Calculated properties

Task: estimate the HISS result for Sc2PBi (No. 194) (at 2 GPa).
Answer: lowest optical phonon frequency at Γ (imaginary shown as negative) 64.24 cm^-1

Task: estimate the r2SCAN result for Cs6OTe2 (Fm-3m).
Answer: low-frequency dielectric constant 10.2

Task: estimate the HISS result for InCuY2 (No. 225).
Answer: elastic modulus C44 46.62 GPa, Voigt-Reuss-Hill Poisson ratio ν_VRH 0.253, longitudinal sound velocity v_l (polycrystalline) 4.436 km/s, transverse acoustic velocity v_T in polycrystalline form 2.551 km/s and θ_D^el 290.8 K

Task: estimate the PET-MAD-S 1.6 (machine-learned potential) result for ordered HgSe0.125Te0.875 (No. 111).
Answer: Voigt–Reuss–Hill shear modulus 11.03 GPa, polycrystalline Young's modulus (Hill) 30.24 GPa, elastic modulus C11 45.76 GPa, elastic modulus C12 35.61 GPa, elastic modulus C13 35.71 GPa and elastic modulus C33 46.91 GPa

Task: estimate the HSE06 result for AlLaTe2 (No. 6) (-1.2% uniaxial strain along [001]).
Answer: volume 29.0 A^3/atom

Task: estimate the r2SCAN+D4 result for Mg5ZnSSe2Te3 (Pm).
Answer: CBM effective mass 0.22 mₑ

Q: What does HSE06 give for CrPdNi4 (F-43m) (on the lattice of WPdNi4)?
A: The calculated VBM–CBM gap is 0.00 eV.

Q: What does HISS give for Pt3Se8 (No. 148)?
A: The density of states within about 0.4 eV of the Fermi energy is 0.237 states/eV per atom.

Q: What does MACE-MPA-0+D3(BJ) (machine-learned potential) give for BrF3 (No. 36) (remark: doubtful: it relaxed to a cell whose proportions differ from the given one's by over 8%; without LO-TO splitting)?
A: The highest optical phonon frequency at Γ is 593 cm^-1.

Q: What does r2SCAN+D3(BJ)-ATM give for BaO4I2 (No. 68) (remark: doubtful)?
A: The CBM effective mass is 1.32 mₑ.

Q: What does MACE-MPA-0 (machine-learned potential) give for Sn2CdBeSb4 (No. 121)?
A: The enthalpy of formation is -0.01 eV per atom.

Q: What does r2SCAN give for InSc6N7 (No. 139)?
A: The enthalpy of formation is -1.86 eV per atom.

Task: estimate the rev-vdW-DF2 result for PtN2O2 (No. 166) (+3% biaxial strain in the (0001) plane) (remark: without LO-TO splitting).
Answer: highest optical phonon frequency at Γ 2427 cm^-1

Task: estimate the BEEF-vdW result for Al2Fe3Si (No. 123) (remark: doubtful: it relaxed to a cell whose proportions differ from the given one's by over 8%).
Answer: enthalpy of formation -0.41 eV per atom

Task: estimate the HSE06 result for CaPtGe (Imm2).
Answer: enthalpy of formation -0.96 eV per atom

Task: estimate the MACE-MPA-0 (machine-learned potential) result for TaMoCo2 (Cmmm).
Answer: enthalpy of formation -0.03 eV per atom

Q: What does rVV10 give for HfSeTe (No. 156) (+2% biaxial strain in the (0001) plane) (remark: doubtful: the gap is so narrow that the bands may be crossed or inverted)?
A: The calculated min. direct gap is 0.785 eV.

Q: What does r2SCAN+D3(BJ)-ATM give for Nb3VO10 (Pm) (remark: doubtful)?
A: The m_h* (harmonic average over directions) is 7.189 mₑ.

Task: estimate the HSE06 result for CdZnSi2As4 (I-4) (+2% biaxial strain in the (100) plane, other dimensions held).
Answer: calculated VBM–CBM gap 1.39 eV

Q: What does DSH give for Tl2HSBr (P21/m)?
A: The calculated VBM–CBM gap is 2.92 eV.

Task: estimate the LDA result for CaNaP (No. 216).
Answer: Voigt-Reuss-Hill Poisson ratio ν_VRH 0.253, longitudinal sound velocity v_l (polycrystalline) 6.017 km/s, transverse acoustic velocity v_T in polycrystalline form 3.461 km/s and θ_D^el 394.5 K

Q: What does PBEsol give for Al5In2As4P3 (No. 160) (+0.5% biaxial strain in the (0001) plane) (remark: doubtful)?
A: The relative permittivity ε_r (electronic contribution, averaged over directions) is 9.883 and the n_∞ (orientational average) is 3.144.

Q: What does PBEsol give for Zn4CsP2As (No. 123) (on the lattice of CsCd4P2As)?
A: The lowest optical phonon frequency at Γ (imaginary shown as negative) is 12.59 cm^-1.

Q: What does vdW-DF give for Ta2SrBa3Se9 (No. 164) (remark: doubtful: the gap is so narrow that the bands may be inverted)?
A: The CBM effective mass is 0.29 mₑ.

Task: estimate the PET-MAD-S 1.6 (machine-learned potential) result for Ga2SbTe3Se (Cm).
Answer: enthalpy of formation -0.28 eV per atom

Q: What does PBEsol give for SrGeF6 (Fm-3m) (remark: doubtful)?
A: The m_h* (harmonic average over directions) is 6.300 mₑ.

Task: estimate the SOGGA result for Rh2WMg (No. 65).
Answer: volume 14.5 A^3/atom

Task: estimate the PET-OMAD-S (machine-learned potential) result for Al2GaAs2Sb (No. 44) (+3.6% biaxial strain in the (010) plane, other dimensions held).
Answer: elastic strain energy 26.92 meV per atom and average in-plane stress (tensile positive) 4.514 GPa

Q: What does TM give for AgCdAlTe3 (Cm)?
A: The CBM effective mass is 0.11 mₑ.

Q: What does PBEsol give for SnZnAl (No. 186)?
A: The ρ is 5.616 g cm⁻³, the average nearest-neighbor distance ⟨d_NN⟩ is 2.674 Å, the unit-cell parameter a is 4.311 Å, the c is 7.756 Å and the mean bond length between the Al site and its 14 nearest neighbours is 3.306 Å.

Task: estimate the HSE06 result for SnAlAgS4 (No. 82).
Answer: lowest optical phonon frequency at Γ (imaginary shown as negative) 58.59 cm^-1

Q: What does WC give for Pt2Rb3KH4 (No. 115) (-1.6% uniaxial strain along [100])?
A: The volume is 25.1 A^3/atom.